We ran r2SCAN on tetragonal AgPd5Ti4 (P4/mmm) and found that its plasma frequency is 4.08 eV, its rms Fermi velocity is 3.39 ×10⁵ m/s, its resistivity times mean free path is 10.9 ×10⁻¹⁶ Ω m², its lowest plasma frequency is 3.76 eV, its highest plasma frequency is 4.24 eV and its resistivity times mean free path along best axis is 9.52 ×10⁻¹⁶ Ω m².

We ran r2SCAN on monoclinic CoLaGeSi (P21/m) and found that its plasma frequency is 3.25 eV, its rms Fermi velocity is 4.15 ×10⁵ m/s, its resistivity times mean free path is 20.4 ×10⁻¹⁶ Ω m², its lowest plasma frequency is 2.64 eV, its highest plasma frequency is 3.75 eV and its resistivity times mean free path along best axis is 15.8 ×10⁻¹⁶ Ω m².